A Cl atom (no bond to the surface; accepting 3 H bonds from N) of reacted HCl (split into Cl (with no bond to the surface) and H (on N)) on NH-terminated TiN(111) (1 ML of NH on the sites of the next N layer) (coverage 1.08 per nm²) was studied in r²SCAN+rVV10 (remark: an idealized termination; other products may be lower), where its shortest hydrogen-bond length from H to its acceptor (accepted from N) equals 2.04 Å and its height above the adsorbate-free surface's top heavy atom equals 2.7 Å. Within r²SCAN+rVV10, a Cl atom (no bond to the surface; accepting 3 H bonds from O) of reacted SiH2Cl2 (split into ClH2Si (on O) and Cl (with no bond to the surface)) on AlN(0001), with OH on three in four of the top Al atoms and H2O on the rest (coverage 1.00 per nm²) (remark: the slab has an unscreened polarization field; the surface is metastable, as it has a lower form; other products may be lower) is found to have a shortest hydrogen-bond length from H to its acceptor (accepted from O) of 1.86 Å and a height above the adsorbate-free surface's top heavy atom of 2.1 Å.